- diffusion of the pair of substitutional C and a vacancy on Si sites along the (114)[1-10] symmetric tilt grain boundary in C11b WSi2: PBEsol (remark: not checked against measurements) activation energy for migration along [1-10] 1.55 eV, activation energy for migration along [22-1] 3.04 eV, lowest activation energy for migration along the boundary minus that in the bulk -0.38 eV, migration barrier in the easiest direction minus the bulk's, plus the segregation energy -3.56 eV
- [TeO(C2HO4)2(OH)3]⁻ in aqueous solution, octahedral, singlet, ligand bound by 2 carboxyl O, protonated at carboxyl O ×2; ligand, in any protonation state: oxalate: B3LYP-D4/C-PCM with no outer waters minimum Te–O_carboxyl bond distance 2.173 Å, d_max(Te–O_carboxyl) 2.198 Å, d(Te–O_oxo) 1.836 Å, minimum Te–OH bond distance 1.952 Å, maximum Te–OH bond distance 1.962 Å
- bare (10-10) β-Si3N4, surface N atom (bonded to 3 Si; 2.0 Å below the adsorbate-free surface's top heavy atom; N-Si 1.74 to 1.76 Å) beside intact adsorbed aniline, areal coverage of 0.76 per square nanometer: PBEsol ΔSCF on r²SCAN+rVV10 geometries (remark: its lab check passed, but had no case like this; at best metastable, as a reacted form is lower; a bond of the surface opens) N 1s core-level binding energy (CLBE, from the surface's pre-adsorption vacuum level, aligned to one measured peak) 403.14 eV, N 1s relative binding energy (substrate line set to zero) -0.52 eV
- IrSi (iridium monosilicide) [Pnma, orthorhombic], K diffusion via vacancies, Si sublattice, paired with V_Si, lattice parameters b < a < c: PBEsol on r²SCAN geometries (remark: not checked against measurements; may not be converged with the cell's size; the host rearranges differently round the pair and the lone vacancy; in the lowest pair an atom of Ir has filled the Si vacancy and left its own site empty) E_b(solute–vacancy), with E_b > 0 for attraction 2.18 eV
- F⁻-induced Si-H bond rupture in the SiH(GeH3)2-H cluster of SiGe, with NH4⁺, in water, with 3 extra water molecules treated explicitly, 1 mol L⁻¹ preassembled etchant, via an associative pathway: r²SCAN-D4/SMD//B3LYP-D4 (remark: this method missed its lab check; the change with temperature is unreliable) log10 of the per-bond transition state theory rate in s⁻¹ at 80 °C with 1 M preformed etchant complex -1.3
- InAs (F-43m) with N on 3.12% of the As sites (5.6×10²⁰ cm⁻³), periodic array of neutral dopants, at the undoped r2SCAN+rVV10 lattice, no spin-orbit coupling: LAK on r²SCAN geometries (remark: the same calculation in HSE06 missed its lab check) theoretical E_g(doped) − E_g(undoped), taken between host-like band edges -0.326 eV
- monoclinic P21/c ZrO2 with 12.5% cation-site Ho doping and 3.12% of O sites vacant for charge compensation, fully relaxed, single Zr28Ho4O62 SQS: PBEsol (remark: not checked against measurements; a more distorted form of the stress-free polar phase is lower) energy above the polar orthorhombic phase (Pca2_1) -42.8 meV per formula unit
- CCCC(CF2)O* → CCCC(CF)O* + F* on θ-CuAl2(101) (Al/Cu-terminated): harmonic transition-state theory on optB88-vdW//rev-vdW-DF2 (remark: the same calculation in rev-vdW-DF2 missed its lab check on barriers; the surface itself rearranges) log10 of the rate constant of the forward reaction in s⁻¹ at 200 °C 11.0, log10 of the rate constant of the forward reaction in s⁻¹ at 300 °C 11.2, log10 of the rate constant of the forward reaction in s⁻¹ at 400 °C 11.4, lg(k_rev/s⁻¹) at 300 °C, site-normalised, unit coverages -4.6
- structurally amorphous Ti72Al18C10, prepared by the melt-quenching technique: PBEsol (remark: a learned potential made the glass) shortest C–C distance 2.70 Å, shortest C–Al nearest-neighbor distance 2.03 Å, shortest C–Ti nearest-neighbor distance 1.97 Å, shortest Al–Al distance 2.49 Å, shortest Al–Ti nearest-neighbor distance 2.53 Å, shortest Ti–Ti distance 2.34 Å
- Ti in place of Si at the Σ = 5 (310) symmetric tilt grain boundary (tilt axis [001]) in fluorite CoSi2, A = 0.89 nm² per solute: RPBE (remark: not checked against measurements; the solute relaxes over 1 Å off that site) min E_seg vs. substitutional solute in bulk CoSi2 (E_seg < 0: segregation favored) -1.10 eV
- C (carbon) [Fd-3m, cubic], substitutional Be (BeC), charge 0, spin 1, about Cs symmetry, nucleus: C with 4 C at 1.50 to 1.55 Å, 1.5 Å from the atom with the most spin, mean of 2 alike, the lower in isotropic coupling's size of 2 such: r²SCAN on HSE06 geometries net unpaired spin inside the atomic Voronoi polyhedron 0.014 electrons
- bixbyite indium(III) oxide, substitutional Se on the O site (SeO), total magnetic moment 0 μB for q = +6 and 1 μB for q = +5: HISS (remark: it has rearranged away from the named sites; one charge is never the lowest (negative U); an unsure charge correction) mass-weighted lattice relaxation ΔQ between the +6 and +5 charge states 7.78 amu^½ Å, ΔR_max between charge states +6 and +5 1.33 Å